NaBeP [P6<sub>3</sub>/mmc, hexagonal] was studied in G₀W₀@r2SCAN, where its computed E<sub>g</sub>^dir (G0W0+SOC) equals 3.12 eV and its computed energy difference between the lowest direct and fundamental quasiparticle gaps (G₀W₀ including spin–orbit coupling) equals 0.47 eV. thallium(I) phosphate [P6<sub>3</sub>, hexagonal] was studied in G₀W₀@r2SCAN (with r2SCAN's spin-orbit coupling added), where its computed E<sub>g</sub>^dir (G0W0+SOC) equals 4.45 eV and its computed energy difference between the lowest direct and fundamental quasiparticle gaps (G₀W₀ including spin–orbit coupling) equals 0.20 eV. Within G₀W₀@r2SCAN (with r2SCAN's spin-orbit coupling added), LuMg<sub>2</sub>SbO<sub>6</sub> [R3, rhombohedral] is found to have a computed E<sub>g</sub>^dir (G0W0+SOC) of 6.11 eV and a computed energy difference between the lowest direct and fundamental quasiparticle gaps (G₀W₀ including spin–orbit coupling) of 0.13 eV. KLiCdTe2 [P3m1] was studied in G₀W₀@r2SCAN (with r2SCAN's spin-orbit coupling added), where its computed E<sub>g</sub>^dir (G0W0+SOC) equals 2.17 eV and its computed energy difference between the lowest direct and fundamental quasiparticle gaps (G₀W₀ including spin–orbit coupling) equals 0.00 eV. Within G₀W₀@r2SCAN (with r2SCAN's spin-orbit coupling added), KAlTe2 [I4/mcm] is found to have a computed E<sub>g</sub>^dir (G0W0+SOC) of 3.12 eV and a computed energy difference between the lowest direct and fundamental quasiparticle gaps (G₀W₀ including spin–orbit coupling) of 0.20 eV. Within G₀W₀@r2SCAN (with r2SCAN's spin-orbit coupling added), 1T-zirconium disulfide [P-3m1, trigonal] is found to have a computed E<sub>g</sub>^dir (G0W0+SOC) of 2.78 eV and a computed energy difference between the lowest direct and fundamental quasiparticle gaps (G₀W₀ including spin–orbit coupling) of 0.63 eV. KSnSb [P6<sub>3</sub>mc, hexagonal] was studied in G₀W₀@r2SCAN (with r2SCAN's spin-orbit coupling added), where its computed E<sub>g</sub>^dir (G0W0+SOC) equals 0.90 eV and its computed energy difference between the lowest direct and fundamental quasiparticle gaps (G₀W₀ including spin–orbit coupling) equals 0.05 eV. Within G₀W₀@r2SCAN (with r2SCAN's spin-orbit coupling added), Tl<sub>4</sub>CdBr<sub>6</sub> [Im-3m, cubic] is found to have a computed E<sub>g</sub>^dir (G0W0+SOC) of 4.11 eV and a computed energy difference between the lowest direct and fundamental quasiparticle gaps (G₀W₀ including spin–orbit coupling) of 0.00 eV. Within G₀W₀@r2SCAN (with r2SCAN's spin-orbit coupling added), yttrium oxybromide [P4/nmm, tetragonal] is found to have a computed E<sub>g</sub>^dir (G0W0+SOC) of 6.61 eV and a computed energy difference between the lowest direct and fundamental quasiparticle gaps (G₀W₀ including spin–orbit coupling) of 0.00 eV. Within G₀W₀@r2SCAN (with r2SCAN's spin-orbit coupling added), silver iodide-IV is found to have a computed E<sub>g</sub>^dir (G0W0+SOC) of 2.52 eV and a computed energy difference between the lowest direct and fundamental quasiparticle gaps (G₀W₀ including spin–orbit coupling) of 0.00 eV. Sr<sub>2</sub>SnS<sub>4</sub> [Ama2, orthorhombic] was studied in G₀W₀@r2SCAN (with r2SCAN's spin-orbit coupling added), where its computed E<sub>g</sub>^dir (G0W0+SOC) equals 4.17 eV and its computed energy difference between the lowest direct and fundamental quasiparticle gaps (G₀W₀ including spin–orbit coupling) equals 0.00 eV. chalcopyrite ZnSiP2 [I-42d] was studied in G₀W₀@r2SCAN (with r2SCAN's spin-orbit coupling added), where its computed E<sub>g</sub>^dir (G0W0+SOC) equals 2.19 eV and its computed energy difference between the lowest direct and fundamental quasiparticle gaps (G₀W₀ including spin–orbit coupling) equals 0.00 eV. Pb<sub>2</sub>Th<sub>5</sub>O<sub>12</sub> [I4/mmm, tetragonal] was studied in G₀W₀@r2SCAN (with r2SCAN's spin-orbit coupling added), where its computed E<sub>g</sub>^dir (G0W0+SOC) equals 4.00 eV and its computed energy difference between the lowest direct and fundamental quasiparticle gaps (G₀W₀ including spin–orbit coupling) equals 0.29 eV. antifluorite sodium telluride was studied in G₀W₀@r2SCAN (with r2SCAN's spin-orbit coupling added), where its computed E<sub>g</sub>^dir (G0W0+SOC) equals 3.78 eV and its computed energy difference between the lowest direct and fundamental quasiparticle gaps (G₀W₀ including spin–orbit coupling) equals 0.00 eV. Within G₀W₀@r2SCAN (with r2SCAN's spin-orbit coupling added), BaSeS [Cc] is found to have a computed E<sub>g</sub>^dir (G0W0+SOC) of 2.80 eV and a computed energy difference between the lowest direct and fundamental quasiparticle gaps (G₀W₀ including spin–orbit coupling) of 0.05 eV. Within G₀W₀@r2SCAN (with r2SCAN's spin-orbit coupling added), HfGeTe<sub>4</sub> [Cmc2<sub>1</sub>, orthorhombic] is found to have a computed E<sub>g</sub>^dir (G0W0+SOC) of 0.82 eV and a computed energy difference between the lowest direct and fundamental quasiparticle gaps (G₀W₀ including spin–orbit coupling) of 0.08 eV. barium hydride [P6<sub>3</sub>/mmc, hexagonal] was studied in G₀W₀@r2SCAN (with r2SCAN's spin-orbit coupling added), where its computed E<sub>g</sub>^dir (G0W0+SOC) equals 4.58 eV and its computed energy difference between the lowest direct and fundamental quasiparticle gaps (G₀W₀ including spin–orbit coupling) equals 0.98 eV. Hg3(SeO4)(TeO3)2 [P21] was studied in G₀W₀@r2SCAN (with r2SCAN's spin-orbit coupling added), where its computed E<sub>g</sub>^dir (G0W0+SOC) equals 3.94 eV and its computed energy difference between the lowest direct and fundamental quasiparticle gaps (G₀W₀ including spin–orbit coupling) equals 0.04 eV. Within G₀W₀@r2SCAN, Mg(CN)<sub>2</sub> [P-43m, cubic] is found to have a computed E<sub>g</sub>^dir (G0W0+SOC) of 11.32 eV and a computed energy difference between the lowest direct and fundamental quasiparticle gaps (G₀W₀ including spin–orbit coupling) of 0.13 eV. Cs<sub>2</sub>Te<sub>2</sub> [Immm, orthorhombic] was studied in G₀W₀@r2SCAN (with r2SCAN's spin-orbit coupling added), where its computed E<sub>g</sub>^dir (G0W0+SOC) equals 2.94 eV and its computed energy difference between the lowest direct and fundamental quasiparticle gaps (G₀W₀ including spin–orbit coupling) equals 0.37 eV. Within G₀W₀@r2SCAN (with r2SCAN's spin-orbit coupling added), orthorhombic SiSe2 [Ibam] is found to have a computed E<sub>g</sub>^dir (G0W0+SOC) of 3.73 eV and a computed energy difference between the lowest direct and fundamental quasiparticle gaps (G₀W₀ including spin–orbit coupling) of 0.23 eV. RbClF<sub>2</sub> [I4/mcm, tetragonal] was studied in G₀W₀@r2SCAN (with r2SCAN's spin-orbit coupling added), where its computed E<sub>g</sub>^dir (G0W0+SOC) equals 7.42 eV and its computed energy difference between the lowest direct and fundamental quasiparticle gaps (G₀W₀ including spin–orbit coupling) equals 0.11 eV. lead tetrafluoride [I4/mmm, tetragonal] was studied in G₀W₀@r2SCAN (with r2SCAN's spin-orbit coupling added), where its computed E<sub>g</sub>^dir (G0W0+SOC) equals 5.44 eV and its computed energy difference between the lowest direct and fundamental quasiparticle gaps (G₀W₀ including spin–orbit coupling) equals 0.42 eV. Within G₀W₀@r2SCAN (with r2SCAN's spin-orbit coupling added), KPdIO<sub>6</sub> [P312, trigonal] is found to have a computed E<sub>g</sub>^dir (G0W0+SOC) of 3.64 eV and a computed energy difference between the lowest direct and fundamental quasiparticle gaps (G₀W₀ including spin–orbit coupling) of 0.02 eV. ordered KGa<sub>0.5</sub>Al<sub>0.5</sub>Te<sub>2</sub> [P4<sub>2</sub>/mcm, tetragonal] was studied in G₀W₀@r2SCAN (with r2SCAN's spin-orbit coupling added), where its computed E<sub>g</sub>^dir (G0W0+SOC) equals 2.28 eV and its computed energy difference between the lowest direct and fundamental quasiparticle gaps (G₀W₀ including spin–orbit coupling) equals 0.00 eV. Within G₀W₀@r2SCAN (with r2SCAN's spin-orbit coupling added), ZrOS [P213] is found to have a computed E<sub>g</sub>^dir (G0W0+SOC) of 4.45 eV and a computed energy difference between the lowest direct and fundamental quasiparticle gaps (G₀W₀ including spin–orbit coupling) of 0.70 eV. Within G₀W₀@r2SCAN (with r2SCAN's spin-orbit coupling added), KSrIrH6 [F-43m] is found to have a computed E<sub>g</sub>^dir (G0W0+SOC) of 5.09 eV and a computed energy difference between the lowest direct and fundamental quasiparticle gaps (G₀W₀ including spin–orbit coupling) of 0.06 eV. Tl<sub>2</sub>Se<sub>3</sub>Cl<sub>2</sub> [P2, monoclinic] was studied in G₀W₀@r2SCAN (with r2SCAN's spin-orbit coupling added), where its computed E<sub>g</sub>^dir (G0W0+SOC) equals 2.77 eV and its computed energy difference between the lowest direct and fundamental quasiparticle gaps (G₀W₀ including spin–orbit coupling) equals 0.16 eV. Within G₀W₀@r2SCAN (with r2SCAN's spin-orbit coupling added), CsNaO [P2<sub>1</sub>/c, monoclinic] is found to have a computed E<sub>g</sub>^dir (G0W0+SOC) of 3.35 eV and a computed energy difference between the lowest direct and fundamental quasiparticle gaps (G₀W₀ including spin–orbit coupling) of 0.00 eV. Li<sub>3</sub>LuBi<sub>2</sub>S<sub>6</sub> [P-3m1, trigonal] was studied in G₀W₀@r2SCAN (with r2SCAN's spin-orbit coupling added), where its computed E<sub>g</sub>^dir (G0W0+SOC) equals 1.70 eV and its computed energy difference between the lowest direct and fundamental quasiparticle gaps (G₀W₀ including spin–orbit coupling) equals 0.03 eV. Within G₀W₀@r2SCAN (with r2SCAN's spin-orbit coupling added), Na<sub>2</sub>SbH [Cmcm, orthorhombic] is found to have a computed E<sub>g</sub>^dir (G0W0+SOC) of 2.37 eV and a computed energy difference between the lowest direct and fundamental quasiparticle gaps (G₀W₀ including spin–orbit coupling) of 0.06 eV. Within G₀W₀@r2SCAN (with r2SCAN's spin-orbit coupling added), Fr2SnBi2 [Ibam] is found to have a computed E<sub>g</sub>^dir (G0W0+SOC) of 0.58 eV and a computed energy difference between the lowest direct and fundamental quasiparticle gaps (G₀W₀ including spin–orbit coupling) of 0.03 eV.